Calculated properties

When triclinic Sn2HgBi2 (100) (P-1) (8.8 Å film) is calculated with r2SCAN (remark: doubtful), the density of states within about 0.2 eV of the Fermi level is 0.413 states/eV per atom. We ran r2SCAN on tetragonal MgY2Au (110) (P4/mmm) (5.2 Å film) and found that its density of states within about 0.2 eV of the Fermi level is 1.135 states/eV per atom. When the (110) surface of HfMnIr2 (Fm-3m) (4.4 Å film) is calculated with PBEsol, the density of states within about 0.2 eV of the Fermi level is 0.776 states/eV per atom, the spin polarisation near the Fermi level is 19.66 % and the largest spin moment on one atom is 3.572 μB. We ran r2SCAN on Mg4Pt2Ag (R-3m) and found that its density of states within about 0.2 eV of the Fermi level is 0.338 states/eV per atom. When monoclinic Ti4W (010) (P21/m) (9.1 Å film) is calculated with r²SCAN+SOC, the density of states within about 0.2 eV of the Fermi level is 1.414 states/eV per atom. When the (11-20) surface of Fe5Ge (P-3m1) (4.0 Å film) is calculated with r2SCAN, the density of states within about 0.2 eV of the Fermi level is 0.646 states/eV per atom, the spin polarisation near the Fermi level is -50.19 % and the largest spin moment on one atom is 2.947 μB. We ran HSE06 on monoclinic Ti3Mo5 (010) (C2/m) (11.2 Å film) and found that its density of states within about 0.2 eV of the Fermi level is 0.747 states/eV per atom. When monoclinic PdGa3Sn (P21/m) is calculated with r2SCAN, the density of states within about 0.2 eV of the Fermi level is 0.312 states/eV per atom.